At the r2SCAN with HSE06 band edges level, interstitial Cu in ZrO2 (space group Pca21) (in the growth that favours it most, with chemical potentials relative to the elements of 0 eV for Cu) (remark: a lower state may be missing; not checked against measurements) shows a formation energy at the VBM for charge state +3 of -2.55 eV, a formation energy at the VBM for charge state +2 of -1.74 eV, a formation energy at the VBM for charge state +1 of 0.28 eV, a formation energy at the VBM for charge state 0 of 4.94 eV, a formation energy at the VBM for charge state -1 of 9.09 eV and a defect formation energy at mid-gap of 3.03 eV.